* SnPb2SSe2 (P-3m1), (11-20) surface, 4.2 Å thick: MACE-MPA-0 (machine-learned potential) surface formation energy 0.14 J/m2
* TiYGe (I4/mmm), (100) surface, 8.0 Å thick: r²SCAN surface formation energy 1.67 J/m2
* Zn2Ni3La (Cmcm), (110) surface, 6.1 Å thick: vdW-DF3-opt2 (remark: doubtful: it includes the strain energy of another functional's geometry) surface formation energy 1.44 J/m2
* ZnZr4Hf (P4/mmm), (101) surface, 12.2 Å thick: GGA-PBEsol surface formation energy 1.91 J/m2
* VSnS4 (Imma), (110) surface, 7.4 Å film: HSEsol (remark: doubtful: it includes the strain energy of another functional's geometry) surface formation energy 0.31 J/m2
* η-Sn4Au (Ccce), (010) surface, 11.7 Å thick: GGA-PBEsol surface formation energy 0.47 J/m2
* SnRu (Pm-3m), (110) surface, 9.0 Å thick: HSE (remark: doubtful: it includes the strain energy of another functional's geometry) surface formation energy 1.24 J/m2
* Pd5Zn (P-62m), (10-10) surface, 16.3 Å film: DFT-LDA (remark: doubtful: it includes the strain energy of another functional's geometry) surface formation energy 2.32 J/m2
* Pt2CaGeSi (P4/nmm), (100) surface, 12.7 Å thick: rev-vdW-DF2 (remark: doubtful: it includes the strain energy of another functional's geometry) surface formation energy 1.00 J/m2
* PdCs2S2 (Immm), (010) surface, 14.7 Å thick: r²SCAN surface formation energy 0.48 J/m2
* Zr2Ta3Si4 (P21/c), (010) surface, 13.6 Å film: HSE (remark: doubtful: it includes the strain energy of another functional's geometry) surface formation energy 2.72 J/m2
* AlCo2Mo (P4/mmm), (110) surface, 5.7 Å thick: HISS (remark: doubtful: it includes the strain energy of another functional's geometry) surface formation energy 3.24 J/m2
* RhNiAl2 (Fm-3m), (110) surface, 4.1 Å film: HSE (remark: doubtful: it includes the strain energy of another functional's geometry) surface formation energy 1.82 J/m2
* K2GeF6 (Fm-3m), (111) surface, 14.2 Å film: GGA-PBEsol surface formation energy 0.10 J/m2
* Pb2CdSnTe4 (P4mm), (110) surface, 9.5 Å film: HSE (remark: doubtful: it includes the strain energy of another functional's geometry) surface formation energy 0.18 J/m2
* Ru5Ta (P-62m), (10-10) surface, 12.3 Å thick: GGA-PBEsol surface formation energy 3.35 J/m2